DFT results

formula  symmetry  functional  formation energy [eV per atom]
Ag2AuRhS4  Pbam  r2SCAN meta-GGA  -0.29